alpha-quartz silicon(IV) oxide, O self-interstitial (O_i), M_tot = 0 μ_B at q = 0, M_tot = 1 μ_B at q = -1 / HISS (remark: a lower electronic state was found; one vibration describes it poorly; from an extrapolated curve; such values missed their lab check) / Huang–Rhys factor for lattice relaxation after the charge-state change 0 → -1, evaluated in charge state -1: 130
monoclinic hafnium dioxide, H–N defect pair (H_i–N_O), on O bonded to 3 Hf at 2.08 Å on average, magnetization 0 μB per cell at charge +2 and 1 μB per cell at charge +1 / r2SCAN (remark: one charge is never the lowest (negative U); one vibration describes it poorly; from an extrapolated curve; such values missed their lab check) / Huang–Rhys factor for lattice relaxation after the charge-state change +1 → +2, evaluated in charge state +2: 34 / Huang–Rhys factor for lattice relaxation after the charge-state change +2 → +1, evaluated in charge state +1: 110